We ran r2SCAN on orthorhombic Ga3In3NAs5 in Pmm2 and found that its lowest zone-center optical phonon frequency (negative if imaginary) is -115.6 cm⁻¹.
We ran PBEsol on Ba2Zn3Al in Cm and found that its lowest zone-center optical phonon frequency (negative if imaginary) is 53.66 cm⁻¹, its electron-phonon interaction constant lambda is 0.787 and its electron MFP at 300 K is 2.611 nm.